DFT results

## Ca2MgN2 (space group C2/m)
r2SCAN meta-GGA results
average volume per atom: 17 Å^3/atom